β-Ga2O3 [C2/m], complex of a substitutional Zr impurity at the Ga site and the H interstitial, charge 0, at a 6-fold site of Ga, Cs symmetry, local vibrational mode: the highest of 3; RPBE at r²SCAN's lattice; harmonic mode frequency ω (80-site supercell, Brillouin zone sampled at one point): 1513 cm^-1